Simulation summary

r2SCAN meta-GGA predicts that the (010) surface of Sc5Pt2In4 (Pbam) has a surface formation energy of 1.39 J/m².
r2SCAN meta-GGA gives a CaLaAlTiO6(11-2) slab (Pc, monoclinic) a surface formation energy of 1.57 J/m².